Calculated properties

formula  symmetry  case  functional  remark  result
ordered W₀.₂₅Mo₀.₇₅Se₂  No. 187  (0001) plane strained biaxially by +1.5%  DFT (LDA)  -  calculated band gap 0.7 eV
ordered Si₀.₅Ge₀.₅  No. 160  +1% biaxial strain parallel to (0001), zero out-of-plane strain  Tersoff (force field)  -  E(ε) − E(0) 2.838 meV per atom; mean biaxial stress (tension positive) 2.092 GPa
Nb1 Se5 Ta1  No. 25  -  DFT-PBEsol  doubtful: it relaxed to a cell whose proportions differ from the given one's by over 8%  calculated band gap 0.3 eV
Au1 Cs1 O1  No. 63  -  MACE-MPA-0 (machine-learned potential)  doubtful: it relaxed to a cell whose proportions differ from the given one's by over 8%  E_form -0.9 eV atom⁻¹
F5 K3 Ni1  No. 127  -  PBE+U  -  magnetic moment 0.2 μB/atom
Hf1 Pd3  No. 166  lattice parameters set to HfNi₃ values  r2SCAN+rVV10  -  calculated band gap 0.0 eV
Ag1 Ca2 Ge1  No. 123  -  SevenNet-l3i5 (machine-learned potential)  -  E_form -0.5 eV atom⁻¹
I1 Mn1 Ni1 P1  No. 156  -  DFT-PBEsol  doubtful: it includes the strain energy of another functional's geometry  E_form -0.1 eV atom⁻¹
Li2 Nb1 S6 Ta1  No. 146  (0001) plane strained biaxially by -2%  DFT-PBE  -  cell volume per atom 19 A^3/atom
Cu1 Na1 Se1  No. 129  +2.4% biaxial strain parallel to (110), zero out-of-plane strain  DFT-PBE  -  mean NN distance 2.727 Å; minimum first-shell distance around Se 2.583 Å; maximum distance from Se to its first-shell neighbors 2.583 Å
S1 Se5 Sn5 Zn1  No. 6  -  DFT-PBE  -  Sn-site bond length averaged over the 4 nearest neighbours 2.956 Å
As1 Ga1 In1 Sb1  No. 160  -  PBE+D3(BJ)  -  D(E) averaged from about 0.2 eV below to about 0.2 eV above E_F 0.104 states/eV per atom